DFT results

Calculations on a pair made of N incorporated on the O sublattice and interstitial F in monoclinic HfO2 in P21/c, No. 14 with PBE0 (remark: N_O–F_i(+2) can rearrange into a lower defect; the host may rearrange around N_O–F_i(+2); N_O–F_i(0) can rearrange into a lower defect; N_O–F_i can rearrange into a lower defect) yield an ε(+2/0) − Ev of 2.23 eV.
With r2SCAN, we obtain for a dilute Zn impurity in Sc2Co21B6 in Fm-3m, No. 225 (remark: it replaces Co) a solution enthalpy at the solid solubility limit of -0.06 eV and a solute relaxation volume of 0.8 Å³ per solute atom.
With HSE06, we obtain for the (123) face of Ag2AlBO4 in I-4, No. 82 (terminated by O over Ag (out of AgO) and Ag, from the bulk band edges) a CBM depth below vacuum of 3.43 eV.
Calculations on the (10-14) face of NASICON-type AgTi2(PO4)3 (terminated by O over TiO) with r2SCAN yield an energy of filled surface states above the top of the valence band of 0.42 eV, an unoccupied surface-state position below the conduction band edge of 0.12 eV and a direction-averaged surface stress (tensile positive) of 0.4 N/m.
With HSE06, we obtain for Sn on Ga's site next to a vacancy of In in InGaZnO4 in P2/m (an ordered alloy) (remark: Sn_Ga–v_In(-2) can rearrange into a lower defect; Sn_Ga–v_In can rearrange into a lower defect) a magnetic moment (q = -2) of 0 μB.
With r2SCAN, we obtain for the (001) face of Ca5Si2N6 in C2/m, No. 12 (terminated by a half-occupied layer of Ca over Si, from the bulk band edges) (remark: The ionisation energy lies outside the usual range, so it may be wrong) a CBM depth below vacuum of -1.37 eV.
Calculations on the (111) surface of antifluorite Rb2Se in Fm-3m (ending in Rb over Se) with r2SCAN+rVV10 yield a γ_surf of 0.21 J/m².
With r2SCAN+rVV10, we obtain for the (011) surface of AgAlTeSe in I212121 (ending in Se over Al, from the bulk band edges) a CBM depth below vacuum of 4.24 eV.
Calculations on O incorporated on the Sb sublattice in ZnAlSbTe in R3m, No. 160 with r2SCAN+rVV10 with HSE06 band edges yield a luminescence band width at room temperature for capture of a hole by the defect with charge 0 of 0.20 eV.
Calculations on a Ga-on-Sr antisite defect in SrGa2O4 in P21/c, No. 14 (Wyck. 4e, frac. coords [0.22, 0.61, 0.23]) with r2SCAN with HSE06 band edges yield an ε(+1/0) − Ev of 2.79 eV, an Ec − ε(+1/0) of 1.74 eV, an ε(0/−1) − Ev of 3.15 eV and an Ec − ε(0/−1) of 1.38 eV.
Calculations on the (010) face of monoclinic NdNbO4 (terminated by 2 O over Nd, from the bulk band edges) with r2SCAN (remark: 4f levels left out) yield a CBM depth below vacuum of 3.08 eV.
With r2SCAN, we obtain for the (001) face of RuPS in P21/c, No. 14 (terminated by P over S) a calculated band gap at the surface of 0.00 eV.